Relaxed structures from a DFT study of NbBr5 adsorbed on Si-terminated NbSi2(10-12) precovered with 6.5 CH3 per nm²

They can include metastable forms and reference structures, such as a clean host or a free molecule. Learned potentials proposed many of the starting structures, and made any amorphous part.

A slab (Br5C10H30Nb28Si60), relaxed in rev-vdW-DF2 with the first 45 atoms held:
133
Lattice="14.3393 0 0 -4.658 10.7008 0 0 0 27.5" pbc="T T F"
Si 10.837 1.617 6
Si 6.56 2.243 6.037
Si -0.275 5.184 6
Si 9.787 5.81 6.037
Si 2.952 8.751 6
Si -1.325 9.377 6.037
Si 13.782 0.504 6.487
Si 2.67 4.071 6.487
Si 5.897 7.638 6.487
Nb 8.364 0.541 6.881
Si 4.105 1.081 6.863
Nb 11.592 4.108 6.881
Si 7.332 4.648 6.863
Nb 0.479 7.674 6.881
Si 10.559 8.215 6.863
Nb 0.284 2.986 7.313
Nb 3.511 6.553 7.313
Nb 6.738 10.12 7.313
Nb 1.702 0.082 7.744
Nb 4.929 3.648 7.744
Nb 8.156 7.215 7.744
Si 9.119 3.031 7.763
Si -1.993 6.598 7.763
Si 1.234 10.165 7.763
Si 12.238 1.901 8.138
Si 1.126 5.468 8.138
Si 4.353 9.035 8.138
Si 6.803 2.023 8.588
Si 2.526 2.649 8.626
Si 10.03 5.59 8.588
Si 5.753 6.216 8.626
Si -1.082 9.157 8.588
Si 8.981 9.783 8.626
Si 9.748 0.911 9.076
Si -1.364 4.478 9.076
Si 1.863 8.045 9.076
Nb 4.331 0.947 9.47
Si 0.071 1.487 9.451
Nb 7.558 4.514 9.47
Si 3.298 5.054 9.451
Nb 10.785 8.081 9.47
Si 6.525 8.621 9.451
Nb 10.589 3.393 9.901
Nb -0.523 6.96 9.901
Nb 2.704 10.526 9.901
Nb 12.01 0.447 10.295
Si 5.133 3.442 10.341
Nb 0.872 4.065 10.317
Si 8.311 6.992 10.346
Nb 4.128 7.617 10.296
Si -2.824 10.582 10.329
Si 8.212 2.298 10.699
Si 11.42 5.853 10.7
Si 0.28 9.438 10.671
Si 1.78 6.67 11.148
Si 2.721 2.453 11.207
Si 12.828 3.12 11.249
Si 5.97 5.96 11.203
Si 4.971 10.187 11.155
Si 9.22 9.53 11.265
Si 8.943 4.871 11.658
Si 5.704 1.347 11.805
Si -2.217 8.508 11.756
Nb 0.283 1.411 12.006
Nb 3.574 5.002 11.993
Nb 6.723 8.453 12.036
Si 2.382 9.014 12.015
Si 10.452 1.769 12.146
Si -0.753 5.445 12.121
Nb 3.361 0.226 12.361
Nb 9.776 7.309 12.533
Nb 6.613 3.736 12.568
Si 12.407 0.271 12.806
Nb 7.965 0.761 12.76
Nb 0.094 7.952 12.753
Si 1.283 4.254 12.862
Nb 11.136 4.469 12.947
Si 4.161 2.763 13.132
Si 7.305 6.264 13.226
Si 4.401 9.051 13.215
Si -3.592 9.991 13.341
Si -2.187 6.823 13.515
Si 8.954 2.974 13.561
Si 0.997 10.233 13.64
Si 4.705 6.764 13.721
Si 12.362 2.36 13.785
Si 2.084 6.469 13.788
H 7.015 8.709 14.147
H 0.657 2.049 14.171
C 7.299 9.794 14.23
C 0.754 3.162 14.309
H 3.261 0.688 14.488
C 3.659 1.739 14.65
H -0.188 3.557 14.711
H 8.206 9.74 14.838
C 4.073 10.013 14.847
H 6.524 10.29 14.815
H 8.26 0.329 14.865
H -0.239 8.057 14.855
C -1.18 7.441 15.012
H 1.498 3.275 15.109
Nb 8.595 5.014 15.052
Br 9.366 7.492 15.18
H 4.543 1.617 15.282
H 2.882 2.218 15.252
Br 6.156 3.889 15.251
C -3.576 10.209 15.268
H 3.355 9.373 15.371
H 1.321 0.562 15.469
H 4.948 10.13 15.496
C 12.562 1.867 15.629
Br 11.22 4.854 15.631
H -0.857 6.567 15.591
C 4.98 6.989 15.623
C 1.024 10.286 15.582
H 13.303 1.067 15.746
C 1.992 5.965 15.652
H -1.801 8.072 15.658
H -2.791 9.602 15.738
H 5.963 7.448 15.81
H 9.831 9.981 15.797
H 2.777 5.245 15.926
H 1.012 5.514 15.873
H 1.513 9.37 15.944
H 6.2 0.45 16.021
H 11.587 1.523 16.003
H -0.01 10.258 15.957
Br 8.986 2.44 16.065
H 4.969 6.027 16.147
H 4.208 7.628 16.069
H 12.857 2.722 16.251
H 2.095 6.849 16.3
Br 8.171 5.501 17.554

A slab (Br5C10H30Nb28Si60, net moment 0.6 μB), relaxed in rev-vdW-DF2 with the first 45 atoms held:
133
Lattice="14.3393 0 0 -4.658 10.7008 0 0 0 27.5" pbc="T T F"
Si 10.837 1.617 6
Si 6.56 2.243 6.037
Si -0.275 5.184 6
Si 9.787 5.81 6.037
Si 2.952 8.751 6
Si -1.325 9.377 6.037
Si 13.782 0.504 6.487
Si 2.67 4.071 6.487
Si 5.897 7.638 6.487
Nb 8.364 0.541 6.881
Si 4.105 1.081 6.863
Nb 11.592 4.108 6.881
Si 7.332 4.648 6.863
Nb 0.479 7.674 6.881
Si 10.559 8.215 6.863
Nb 0.284 2.986 7.313
Nb 3.511 6.553 7.313
Nb 6.738 10.12 7.313
Nb 1.702 0.082 7.744
Nb 4.929 3.648 7.744
Nb 8.156 7.215 7.744
Si 9.119 3.031 7.763
Si -1.993 6.598 7.763
Si 1.234 10.165 7.763
Si 12.238 1.901 8.138
Si 1.126 5.468 8.138
Si 4.353 9.035 8.138
Si 6.803 2.023 8.588
Si 2.526 2.649 8.626
Si 10.03 5.59 8.588
Si 5.753 6.216 8.626
Si -1.082 9.157 8.588
Si 8.981 9.783 8.626
Si 9.748 0.911 9.076
Si -1.364 4.478 9.076
Si 1.863 8.045 9.076
Nb 4.331 0.947 9.47
Si 0.071 1.487 9.451
Nb 7.558 4.514 9.47
Si 3.298 5.054 9.451
Nb 10.785 8.081 9.47
Si 6.525 8.621 9.451
Nb 10.589 3.393 9.901
Nb -0.523 6.96 9.901
Nb 2.704 10.526 9.901
Si 5.097 3.434 10.323
Nb 0.902 4.069 10.284
Si 8.321 7 10.334
Nb 4.12 7.619 10.272
Si -2.813 10.564 10.33
Nb 12.013 0.519 10.391
Si 8.169 2.31 10.686
Si 11.434 5.845 10.72
Si 0.313 9.436 10.698
Si 12.862 3.103 11.108
Si 1.735 6.634 11.141
Si 2.727 2.426 11.234
Si 5.961 6.002 11.249
Si 4.98 10.224 11.211
Si 9.144 9.57 11.288
Si 5.676 1.343 11.769
Si 8.94 4.898 11.803
Si -2.191 8.469 11.779
Nb 0.316 1.421 11.974
Si 10.301 1.869 12.041
Nb 3.505 4.94 11.987
Nb 6.704 8.478 11.993
Si -0.676 5.425 12.123
Si 2.529 8.98 12.171
Nb 3.33 0.212 12.427
Nb 6.569 3.783 12.43
Nb 9.798 7.331 12.45
Nb 7.935 0.82 12.79
Nb 11.278 4.309 12.844
Nb 0.115 7.94 12.8
Si 1.183 3.968 12.852
Si 4.321 7.275 12.853
Si 12.348 1.27 13.157
Si 4.158 2.739 13.207
Si 7.407 6.305 13.235
Si -3.714 9.899 13.196
Si 8.915 3.106 13.574
Si -2.167 6.678 13.558
Si 0.991 10.282 13.552
Si 4.613 9.441 13.738
Si 1.963 6.306 13.759
Si -0.825 3.263 13.952
H 6.282 4.229 14.542
H 9.548 7.816 14.546
H 3.04 0.717 14.577
H 7.121 9.999 14.642
C 3.369 1.797 14.696
C 6.657 5.295 14.694
C 9.952 8.877 14.672
C 11.855 0.393 14.775
H 7.595 0.845 14.9
H 10.893 4.351 14.93
H -0.183 7.904 14.892
C 6.557 0.383 15.04
H 2.446 2.318 14.99
C -1.188 7.376 15.044
H 10.88 0.745 15.144
C 9.904 3.789 15.068
H 5.759 5.825 15.051
H 9.097 9.405 15.115
H -3.604 8.772 15.434
H 5.973 1.196 15.487
H 7.381 5.215 15.516
H 12.615 0.575 15.55
H 4.054 1.765 15.555
H 9.32 4.519 15.646
C 2.29 5.917 15.606
H -1.757 8.105 15.634
C 4.655 9.106 15.629
H 10.182 2.952 15.727
H 2.928 5.027 15.719
H -0.928 6.531 15.699
C -0.515 3.081 15.824
H 2.08 10.306 15.796
H 5.476 8.418 15.884
H 3.708 8.639 15.939
H 0.179 2.257 16.051
H 1.343 5.744 16.142
H 2.792 6.768 16.09
H -0.08 4.013 16.219
H 4.79 10.03 16.209
H 12.884 2.898 16.365
Br 7.857 7.481 17.382
Br 11.095 6.41 17.805
Br -2.441 9.814 17.792
Br 8.609 10.697 18.378
Nb 9.86 8.516 18.48
Br 9.827 8.169 20.858

A slab (Br5C10H30Nb28Si60, net moment 0.6 μB), relaxed in rev-vdW-DF2 with the first 45 atoms held:
133
Lattice="14.3393 0 0 -4.658 10.7008 0 0 0 27.5" pbc="T T F"
Si 10.837 1.617 6
Si 6.56 2.243 6.037
Si -0.275 5.184 6
Si 9.787 5.81 6.037
Si 2.952 8.751 6
Si -1.325 9.377 6.037
Si 13.782 0.504 6.487
Si 2.67 4.071 6.487
Si 5.897 7.638 6.487
Nb 8.364 0.541 6.881
Si 4.105 1.081 6.863
Nb 11.592 4.108 6.881
Si 7.332 4.648 6.863
Nb 0.479 7.674 6.881
Si 10.559 8.215 6.863
Nb 0.284 2.986 7.313
Nb 3.511 6.553 7.313
Nb 6.738 10.12 7.313
Nb 1.702 0.082 7.744
Nb 4.929 3.648 7.744
Nb 8.156 7.215 7.744
Si 9.119 3.031 7.763
Si -1.993 6.598 7.763
Si 1.234 10.165 7.763
Si 12.238 1.901 8.138
Si 1.126 5.468 8.138
Si 4.353 9.035 8.138
Si 6.803 2.023 8.588
Si 2.526 2.649 8.626
Si 10.03 5.59 8.588
Si 5.753 6.216 8.626
Si -1.082 9.157 8.588
Si 8.981 9.783 8.626
Si 9.748 0.911 9.076
Si -1.364 4.478 9.076
Si 1.863 8.045 9.076
Nb 4.331 0.947 9.47
Si 0.071 1.487 9.451
Nb 7.558 4.514 9.47
Si 3.298 5.054 9.451
Nb 10.785 8.081 9.47
Si 6.525 8.621 9.451
Nb 10.589 3.393 9.901
Nb -0.523 6.96 9.901
Nb 2.704 10.526 9.901
Si 5.097 3.435 10.322
Nb 0.903 4.07 10.282
Si 8.323 7 10.333
Nb 4.118 7.619 10.271
Si -2.814 10.563 10.332
Nb 12.014 0.517 10.392
Si 8.168 2.309 10.686
Si 11.435 5.846 10.72
Si 0.313 9.435 10.7
Si 12.865 3.102 11.107
Si 1.732 6.634 11.142
Si 2.726 2.426 11.235
Si 5.959 6.004 11.248
Si 4.979 10.223 11.209
Si 9.147 9.571 11.295
Si 5.679 1.342 11.771
Si 8.942 4.899 11.794
Si -2.194 8.471 11.784
Nb 0.315 1.419 11.976
Si 10.302 1.866 12.039
Nb 3.503 4.942 11.985
Nb 6.705 8.479 11.991
Si -0.673 5.425 12.124
Si 2.53 8.982 12.172
Nb 3.331 0.213 12.429
Nb 6.569 3.785 12.428
Nb 9.797 7.329 12.451
Nb 7.939 0.817 12.793
Si 1.185 3.965 12.85
Nb 11.282 4.306 12.842
Nb 0.113 7.942 12.803
Si 4.315 7.282 12.851
Si 12.344 1.28 13.165
Si 4.164 2.744 13.202
Si 7.404 6.306 13.23
Si -3.718 9.898 13.213
Si 8.908 3.11 13.558
Si -2.17 6.676 13.555
Si 0.996 10.284 13.557
Si 4.633 9.443 13.744
Si 1.965 6.311 13.758
Si -0.817 3.261 13.96
H 6.297 4.219 14.537
H 3.052 0.737 14.585
H 9.589 7.812 14.576
C 3.387 1.815 14.704
C 6.632 5.301 14.672
C 9.941 8.889 14.706
H 7.107 10.037 14.678
C 11.851 0.43 14.801
H 7.607 0.853 14.9
H 10.921 4.334 14.913
H -0.218 7.915 14.915
C 6.573 0.379 15.039
H 2.471 2.345 15.004
C 9.899 3.828 15.026
H 5.71 5.81 14.996
C -1.215 7.374 15.061
H 9.053 9.391 15.109
H 10.884 0.8 15.173
H 5.997 1.189 15.502
H 9.307 4.608 15.526
H 7.324 5.245 15.523
H -3.651 8.813 15.507
H 12.62 0.622 15.566
H 4.087 1.787 15.551
C 2.284 5.926 15.607
H -1.812 8.089 15.641
C 4.701 9.095 15.635
H 10.113 3.006 15.726
H 2.975 5.078 15.729
H -0.954 6.525 15.711
C -0.449 3.016 15.813
H 2.113 10.302 15.791
H 5.527 8.404 15.87
H 0.23 2.162 15.966
H 3.762 8.62 15.954
H 1.339 5.689 16.12
H 2.719 6.805 16.108
H 0.037 3.915 16.223
H 4.835 10.018 16.219
H 12.971 2.847 16.393
Br 7.431 3.198 17.693
Br 8.537 6.489 17.67
Br 11.739 5.311 17.964
Br 10.619 2.068 18.358
Nb 9.509 4.324 18.561
Br 9.237 4.569 20.929
